DFT results

TiN(001)/m-HfO2(010)/TiN(001) stack with 3.7 extra O atoms per nm², Ti atom (bonded to 5 N at 2.02 to 2.21 Å and 1 H at 2.10 Å; bonded to the added H; in the electrode's outer plane) at H on O's site (2.0 Å into the monoclinic HfO2(010) from the electrode's outer plane) in a stack by PBEsol ΔSCF on r2SCAN geometries (remark: atoms' shifts narrowly missed their lab check; one small model of the interface) → change in the same atom's Ti 2p binding energy on introducing the defect -0.40 eV, initial-state term of ΔEB(Ti 2p) relative to the same atom in the defect-free model -0.44 eV, contribution of final-state screening to the titanium 2p XPS shift compared with the same atom without the defect 0.04 eV